DFT results

Compound, Functional, Exchange-reaction energy with a surface atom [eV]
single Bi adatom on the Cu(100) surface, r2SCAN+rVV10, 0.893